First-principles data

Hf0.75Zr0.25O2 (polar orthorhombic Pca2₁) doped with Gd on 12.5% of the cation sublattice and charge-balanced by vacancies on 3.12% of O sites, no applied stress, one quasirandom Hf21Zr7Gd4O62 supercell, single-domain homogeneous reversal, Pbcm-mediated, O crossing from one side of the cation planes to the other by r2SCAN+rVV10 (remark: not checked against measurements) => polarization switching barrier 171.4 meV per formula unit, E_reversed − E_initial (dopants fixed in place) 24.5 meV per formula unit, spontaneous polarization Ps (half the switched charge along c) 69.4 μC/cm²
Hf0.5Zr0.5O2:Si (polar orthorhombic, Pca2_1) with Si on 6.25% of cation sites and 1.56% of O sites vacant, the vacancies uncompensated, no applied stress, one quasirandom Hf15Zr15Si2O63 supercell, single-domain homogeneous reversal, Pbcm-mediated, O crossing from one side of the cation planes to the other by HSE06 on r2SCAN+rVV10 geometries (remark: not checked against measurements) => polarization switching barrier 213.1 meV per formula unit
Hf0.5Zr0.5O2 (polar orthorhombic Pca2₁) doped with Sr on 6.25% of the cation sublattice and charge-balanced by vacancies on 3.12% of O sites, biaxially strained (+2%) (111) film, single Hf15Zr15Sr2O62 SQS, coherent polarization reversal by exchange of the polar and nonpolar spacer layers by r2SCAN+rVV10 (remark: not checked against measurements) => polarization switching barrier 35.8 meV per formula unit, E_reversed − E_initial (dopants fixed in place) 32.7 meV per formula unit, spontaneous polarization Ps (half the switched charge along c) 34.5 μC/cm², spontaneous polarization Ps perpendicular to the film plane 19.5 μC/cm²
zinc- and titanium-codoped wurtzite GaN, with 8.33% and 8.33% of cation sites occupied, respectively, (0001) film, biaxial strain ε = 0%, one Ga40Zn4Ti4N48 quasirandom cell, lowest-lying unconstrained +P to −P path found, 48 f.u. by DFT (LDA) (remark: not checked against measurements) => polarization switching barrier 105.6 meV per formula unit
oxygen-doped wurtzite Al0.75Sc0.25N (6.25% of the anion sites) with 2.08% compensating cation vacancies, -2% biaxially strained (0001) film, disorder represented by a single Al35Sc12N45O3 SQS, concerted polarization flip through the flat-layered hexagonal structure by DFT (LDA) (remark: not checked against measurements) => polarization switching barrier 385.8 meV per formula unit, E_reversed − E_initial (dopants fixed in place) 9.4 meV per formula unit
zinc- and germanium-codoped wurtzite AlN, with 4.17% and 4.17% of cation sites occupied, respectively, fully relaxed, one Al44Zn2Ge2N48 SQS, lowest unconstrained polarization switching pathway found for 48 f.u. by DFT-PBEsol (remark: not checked against measurements) => polarization switching barrier 91.2 meV per formula unit
Hf0.25Zr0.75O2 (polar orthorhombic Pca2₁) doped with Sr on 6.25% of the cation sublattice and charge-balanced by vacancies on 3.12% of O sites, fully relaxed, one Zr23Hf7Sr2O62 SQS, lowest unconstrained polarization switching pathway found for 32 f.u. by HSE06 on r2SCAN+rVV10 geometries (remark: not checked against measurements) => polarization switching barrier 33.8 meV per formula unit
wurtzite polymorph of ZnO with S substituting for 4.17 of every 100 anions, stress-free Zn48O46S2 supercell, lowest-barrier unconstrained polarization reversal pathway found in 48 f.u. by DFT (LDA) (remark: not checked against measurements) => polarization switching barrier 63.8 meV per formula unit
Hf0.5Zr0.5O2 (polar orthorhombic Pca2₁) doped with Zn on 3.12% of the cation sublattice and charge-balanced by vacancies on 1.56% of O sites, +2% biaxially strained (111) film, disorder represented by a single Zr16Hf15ZnO63 SQS, concerted polarization flip via Pbcm as the oxygens pass between cations from one side of their plane to the other by DFT-r2SCAN (remark: not checked against measurements) => polarization switching barrier 164.7 meV per formula unit, E_reversed − E_initial (dopants fixed in place) -2.4 meV per formula unit, spontaneous polarization Ps (half the switched charge along c) 72.0 μC/cm²
polar orthorhombic (Pca2_1) ZrO2, Ca on 3.12% of cation sites, compensating O vacancies on 1.56% of O sites, uncompensated O vacancies on 3.12% of O sites, fully relaxed, one Zr31CaO61 SQS, lowest unconstrained polarization switching pathway found for 32 f.u. by r2SCAN+rVV10 (remark: not checked against measurements; may be too high; a path that begins at a vacancy wasn't tried) => polarization switching barrier 28.0 meV per formula unit
beryllium- and hafnium-codoped wurtzite GaN, with 25% and 25% of cation sites occupied, respectively, fully relaxed, one Ga24Be12Hf12N48 SQS, lowest unconstrained polarization switching pathway found for 48 f.u. by DFT-r2SCAN (remark: not checked against measurements) => polarization switching barrier 61.1 meV per formula unit
polar orthorhombic (Pca21) HfO2 with Sc on 6.25% of the cation sites and compensating vacancies on 1.56% of the O sites, (001) film at +2% biaxial strain, one quasi-random Hf30Sc2O63 cell, uniform polarization reversal with the polar and spacer layers swapping roles by DFT (LDA) (remark: not checked against measurements) => polarization switching barrier 24.6 meV per formula unit, E_reversed − E_initial (dopants fixed in place) 8.4 meV per formula unit, spontaneous polarization Ps (half the switched charge along c) 47.3 μC/cm²
zinc- and zirconium-codoped wurtzite AlN, with 16.7% and 16.7% of cation sites occupied, respectively, (0001) film, biaxial strain ε = -2%, one Al32Zn8Zr8N48 quasirandom cell, lowest-lying unconstrained +P to −P path found, 48 f.u. by HSE06 on r2SCAN+rVV10 geometries (remark: not checked against measurements) => polarization switching barrier 65.7 meV per formula unit
HfO2 (polar orthorhombic Pca2₁) doped with Gd on 6.25% of the cation sublattice and charge-balanced by vacancies on 1.56% of O sites, (001) film, biaxial strain ε = +2%, one Hf30Gd2O63 quasirandom cell, lowest-lying unconstrained +P to −P path found, 32 f.u. by DFT-PBEsol (remark: not checked against measurements; the path passes a structure below both polar states; its saddle is one of uniform reversal) => polarization switching barrier 10.8 meV per formula unit
wurtzite AlN with Zn on 16.7% of the cation sites and Si on 16.7% of the cation sites, (0001) film at +3% biaxial strain, one quasi-random Al32Zn8Si8N48 cell, uniform polarization reversal through the layered hexagonal structure by HSE06 on r2SCAN+rVV10 geometries (remark: not checked against measurements) => polarization switching barrier 323.2 meV per formula unit
HfO2 (polar orthorhombic Pca2₁) doped with Ba on 6.25% of the cation sublattice and charge-balanced by vacancies on 3.12% of O sites, -2% biaxially strained (111) film, disorder represented by a single Hf30Ba2O62 SQS, concerted polarization flip via Pbcm as the oxygens pass between cations from one side of their plane to the other by DFT-r2SCAN (remark: not checked against measurements) => polarization switching barrier 130.4 meV per formula unit, E_reversed − E_initial (dopants fixed in place) -3.4 meV per formula unit, spontaneous polarization Ps (half the switched charge along c) 61.0 μC/cm²